Calculated properties

## hexagonal AlN (space group P6$_3$mc), cleavage through a sheet of Ca on Al sites in the (10-10) plane, wurtzite-type, 1 Ca per 4 planar primitive cells (1.62 at./nm²), electrically neutral cell, fracture through the 1.79 Å gap between atomic planes, Al and N in the outermost layer of each face
PBEsol on rescaled r2SCAN geometries results
remark: not checked against measurements; may depend on the slab's thickness
relaxed ΔW$_{sep}$ per Ca atom (bulk-to-surface E$_{seg}$, negative if embrittling): -3.17 eV
relative change in relaxed cleavage energy compared with the pristine crystal: -17.4 %
relaxed work of separation W$_{sep}$ (both surfaces combined): 3.87 J m⁻²